At the r2SCAN meta-GGA level, a (10-10)-oriented Y3Ca surface (P63/mmc) (12.6 Å thick) shows an average nearest-neighbour interatomic distance of 3.548 Å, a distance between the top and bottom atomic planes of the slab of 10.94 Å and a shortest interatomic distance of 3.483 Å.

At the GGA-PBEsol level, a film with its surfaces parallel to the (110) planes of SnZnRhIr (~9 Å thick, outermost Ir replaced by Pt) shows an average nearest-neighbour interatomic distance of 2.632 Å, a vertical height h between the lowest and highest atoms of 7.110 Å and a distance from a substituted site to the nearest host atom in the film of 2.595 Å.

At the r2SCAN meta-GGA level, a (100)-oriented SnCuCa surface (P4/nmm) (8.9 Å thick) shows an average nearest-neighbour interatomic distance of 2.722 Å, a distance between the top and bottom atomic planes of the slab of 7.108 Å and a shortest interatomic distance of 2.566 Å.

According to r2SCAN meta-GGA, a (11-20)-oriented ordered Ga0.25Al0.75As0.25Sb0.75 surface (P3m1) (6.4 Å thick) has an average nearest-neighbour interatomic distance of 2.570 Å, a distance between the top and bottom atomic planes of the slab of 4.849 Å and a shortest interatomic distance of 2.412 Å.

At the r2SCAN meta-GGA level, a (100)-oriented AlIrO4 surface (Cmmm) (9.3 Å thick) shows an average nearest-neighbour interatomic distance of 1.850 Å and a distance between the top and bottom atomic planes of the slab of 8.797 Å.

According to r2SCAN meta-GGA, a (110)-oriented ZnAuPdMg surface (F-43m) (8.8 Å thick) has an average nearest-neighbour interatomic distance of 2.655 Å, a distance between the top and bottom atomic planes of the slab of 6.958 Å and a shortest interatomic distance of 2.589 Å.

According to r2SCAN meta-GGA, a (001)-oriented Sn4Ni2Pd surface (C2/m) (15.2 Å thick) has an average nearest-neighbour interatomic distance of 2.611 Å, a distance between the top and bottom atomic planes of the slab of 13.57 Å and a shortest interatomic distance of 2.465 Å.

According to r2SCAN meta-GGA, a (11-20)-oriented In2Au5Sb2 surface (P-3m1) (8.2 Å thick) has an average nearest-neighbour interatomic distance of 2.755 Å, a distance between the top and bottom atomic planes of the slab of 6.476 Å and a shortest interatomic distance of 2.711 Å.

According to r2SCAN meta-GGA, a (11-20)-oriented ZnNiBe6 surface (R-3m) (5.5 Å thick) has an average nearest-neighbour interatomic distance of 2.208 Å, a distance between the top and bottom atomic planes of the slab of 4.405 Å and a shortest interatomic distance of 2.153 Å.

According to r2SCAN meta-GGA, a (0001)-oriented PdRh2 surface (P-3m1) (6.6 Å thick) has an average nearest-neighbour interatomic distance of 2.686 Å, a distance between the top and bottom atomic planes of the slab of 4.364 Å and a shortest interatomic distance of 2.686 Å.

According to r2SCAN meta-GGA, the (010) surface of PdNiSn4 (P21/c) (3.5 Å film) has an average nearest-neighbour interatomic distance of 2.519 Å, a distance between the top and bottom atomic planes of the slab of 1.769 Å and a shortest interatomic distance of 2.447 Å.

According to GGA-PBEsol, a (001)-oriented Co2Mn3 surface (C2/c) (8.7 Å thick) (remark: doubtful) has an average nearest-neighbour interatomic distance of 2.309 Å, a distance between the top and bottom atomic planes of the slab of 8.012 Å and a shortest interatomic distance of 2.190 Å.

According to HSE06 hybrid DFT, a (100)-oriented CaK2Br4 surface (C2/m) (18.3 Å thick) has an average nearest-neighbour interatomic distance of 3.023 Å, a distance between the top and bottom atomic planes of the slab of 16.40 Å and a shortest interatomic distance of 2.860 Å.

According to GGA-PBEsol, a film with its surfaces parallel to the (0001) planes of Ni2Fe7 (~7 Å slab cut parallel to {111} of the cubic parent structure, with Co occupying the outermost Fe sites) has an average nearest-neighbour interatomic distance of 2.317 Å, a vertical height h between the lowest and highest atoms of 6.055 Å and a distance from a substituted site to the nearest host atom in the film of 2.253 Å.

According to r2SCAN meta-GGA, a (110)-oriented CaSr4Ba surface (P4/mmm) (13.3 Å thick) has an average nearest-neighbour interatomic distance of 4.082 Å, a distance between the top and bottom atomic planes of the slab of 11.12 Å and a shortest interatomic distance of 3.971 Å.

At the r2SCAN meta-GGA level, a (100)-oriented Y2Sc2CSn2 surface (I4/mmm) (11.2 Å thick) shows an average nearest-neighbour interatomic distance of 2.564 Å, a distance between the top and bottom atomic planes of the slab of 9.070 Å and a shortest interatomic distance of 2.242 Å.